{"compound": "rhombohedral MnSiF₆", "space_group": "#148", "method": "r2SCAN+U", "fraction of the positive contribution to thermal expansion canceled by modes with negative Grüneisen parameters at 300 K (r2SCAN+U) [%]": 0.00, "lowest eigenvalue α_min of the thermal expansion tensor (r2SCAN+U, T = 300 K) [ppm/°C]": -3.3, "maximum directional thermal expansion coefficient at 300 K (r2SCAN+U) [ppm/°C]": 38.5}